| Compound | Space group | Case | Method | Remark | Result |
|---|---|---|---|---|---|
| SrCaCr2O8 | I-4m2 | - | DD-r2SCANH | - | calculated largest eigenvalue gap in the neighborhood of the Fermi level 5.282 eV; calculated highest occupied to lowest unoccupied eigenvalue gap 5.282 eV |
| PdSn | P63/mmc | - | PBEsol | - | average DOS within approximately ±0.2 eV of the Fermi level 0.454 states/eV per atom; average Fermi velocity 8.375 10⁵ m/s |
| MgZn3Se3Te | P3m1 | I atom occupying a Te lattice site, substitution level 1/4 | HSE06 | - | calculated largest eigenvalue gap in the neighborhood of the Fermi level 1.785 eV; calculated highest occupied to lowest unoccupied eigenvalue gap 0.000 eV |
| MgSc4Al5 | P4/mmm | (110) surface, 8.9 Å film | HSE12s | - | calculated bandgap energy 0.00 eV |
| Zr6C5O | C2/m | neutral vacancy on the Zr sublattice (site 1 of 2), 36-atom host supercell, chemical potentials taken from the elemental phases | r²SCAN | - | formation enthalpy 6.99 eV |
| A15 Nb3Rh | - | Li atom occupying a Rh lattice site, substitution level 1/8 | HSE06 | - | average DOS within approximately ±0.4 eV of the Fermi level 0.603 states/eV per atom |
| Ba2LaTaO6 | R-3 | - | DD-PBE0 | - | calculated largest eigenvalue gap in the neighborhood of the Fermi level 5.767 eV; calculated highest occupied to lowest unoccupied eigenvalue gap 5.767 eV |
| Pt2Cu | P3m1 | neutral Pt-on-Cu antisite (next to 3 Cu and 9 Pt), 36-atom cell | PBEsol | - | average DOS within approximately ±0.4 eV of the Fermi level 0.891 states/eV per atom |
| Mg2Nb2O7 | C2/m | - | SevenNet-0 (machine-learned potential) | - | atomic volume 14.1 Å^3/atom |
| Hg7Se3Te4 | Cm | neutral Se vacancy (site 1 of 3), 42-atom cell | r²SCAN | - | mean outward displacement of first-shell atoms from the defect site -0.016 Å; maximum atomic displacement in the host lattice 2.132 Å |
| YInO3 | P63cm | - | optB88-vdW | doubtful: it includes the strain energy of another functional's geometry | formation energy from the elements -2.87 eV per atom |
| NiCu8 | I4/mmm | (001) surface, 3.6 Å film | N12 | doubtful: it includes the strain energy of another functional's geometry | E_surf 1.68 J/m² |